According to HSE06, a neutral H interstitial in Mn6N (C2/m) (28-atom cell, Mn-rich) (remark: doubtful: it includes the strain energy of another functional's geometry) has an E_form of 0.3 eV.

According to LAK, a neutral Mg vacancy (site 1 of 2) in Mg2ZrSnO6 (R3) (40-atom cell, from the pure elements) (remark: doubtful: it includes the strain energy of another functional's geometry) has an E_form of 9.5 eV.

At the LDA level, the V_{Mg}× defect in tetragonal MgK₂Cl₂I₂ (I4/mmm, #139) (35-atom cell, μ_i = μ_i(pure element)) (remark: doubtful: it includes the strain energy of another functional's geometry) shows an E_form of 5.6 eV.

According to GGA-PBEsol, the V_{Zn}× defect in monoclinic Zn₂Si₃O₈ (C2/m, #12) (26-atom cell, μ_i = μ_i(pure element)) has an E_form of 4.8 eV.

At the GGA-PBEsol level, the Fe_{Ga}× defect (next to 4 Fe and 8 Rh) in tetragonal Ga₂AuRh₄Fe (P4/mmm, #123) (32-atom cell, μ_i = μ_i(pure element)) shows an E_form of 1.7 eV.

At the BEEF-vdW level, the Hf_{Sc}× defect in monoclinic Zr₂HfScN₄ (P2/m, #10) (32-atom cell, μ_i = μ_i(pure element)) (remark: doubtful: it includes the strain energy of another functional's geometry) shows an E_form of 0.6 eV.

At the GGA-PBEsol level, the Hg_{Se}× defect (next to 3 Cd and 1 Hg) in triclinic Hg₂Cd₂PbSe₅ (P1, #1) (30-atom cell, μ_i = μ_i(pure element)) shows an E_form of 2.1 eV.

At the PET-MAD-S 1.6 (machine-learned potential) level, a neutral Tl vacancy (site 1 of 3) in Sr5Tl3 (Fmmm) (32-atom cell, Tl-rich) shows an E_form of 1.4 eV.

According to GGA-PBEsol, the Nᵢ× defect in rhombohedral Ir₆Nb₇ (R3̄m, #166) (Ir-rich environment, 52 atoms per supercell) has an E_form of -0.7 eV.

At the r²SCAN level, the As_{Sb}× defect in trigonal Al₃InAs₃Sb (P3m1, #156) (32-atom cell, μ_i = μ_i(pure element)) shows an E_form of -0.8 eV.

According to LDA, a neutral C vacancy (site 3 of 3) in Sn3Si4C3 (P1) (30-atom cell, from the pure elements) (remark: doubtful: it includes the strain energy of another functional's geometry) has an E_form of -2.2 eV.

At the GGA-PBEsol level, the V_{O}× defect in tetragonal lutetium phosphate (LuPO₄) (I4₁/a, #88) (24-atom cell, μ_i = μ_i(pure element)) shows an E_form of 4.8 eV.

According to GGA-PBEsol, the Mgᵢ× defect in orthorhombic Y₃Mg₅ (Cmmm, #65) (Y-rich environment, 32 atoms per supercell) has an E_form of 1.7 eV.

At the OFR2 level, the V_{Pd}× defect (site 5 of 5) in tetragonal Pd₁₄NbSc (P4/mmm, #123) (32-atom cell, μ_i = μ_i(pure element)) (remark: doubtful: it includes the strain energy of another functional's geometry) shows an E_form of 1.7 eV.

At the HSE06 level, the Mgᵢ× defect in cubic Mg₄As₃ (I4̄3d, #220) (Mg-rich environment, 56 atoms per supercell) (remark: doubtful: it includes the strain energy of another functional's geometry) shows an E_form of -0.7 eV.

At the SevenNet-0 (machine-learned potential) level, a neutral La vacancy (7-fold site) in La3Pt3Ge (P-1) (28-atom cell, from the pure elements) shows an E_form of 2.3 eV.

According to PET-OMat-S (machine-learned potential), a neutral Ni vacancy in Fe4CoPd2Ni (P4/mmm) (32-atom cell, from the pure elements) has an E_form of 1.7 eV.

At the GGA-PBEsol level, a neutral H interstitial in Ba2CuZnO4 (P4/mmm) (32-atom cell, from the pure elements) shows an E_form of 0.6 eV.

According to GGA-PBEsol, a neutral W vacancy (6-fold site) in V8W5 (R-3m) (52-atom cell, V-rich) has an E_form of 2.2 eV.

According to BEEF-vdW, the V_{Ir}× defect in cubic Pt₃Ir (Pm3̄m, #221) (Ir-rich environment, 32 atoms per supercell) (remark: doubtful: it includes the strain energy of another functional's geometry) has an E_form of 0.3 eV.

At the HSE06 level, the Oᵢ× defect in monoclinic Ga₄CdO₇ (C2/c, #15) (24-atom cell, μ_i = μ_i(pure element)) shows an E_form of 1.9 eV.

According to HSE06, the Coᵢ× defect in hexagonal CoSc₆Te₂ (P6̄2m, #189) (27-atom cell, μ_i = μ_i(pure element)) (remark: doubtful: it includes the strain energy of another functional's geometry) has an E_form of 0.5 eV.

According to r2SCAN+D4, the Cuᵢ× defect in orthorhombic Al₂GaInSb₄ (Amm2, #38) (32-atom cell, μ_i = μ_i(pure element)) has an E_form of 1.8 eV.

At the r²SCAN level, the V_{C}× defect (next to 3 Ti and 3 W) in rhombohedral WTi₄C₄N (R3̄m, #166) (40-atom cell, μ_i = μ_i(pure element)) shows an E_form of 0.1 eV.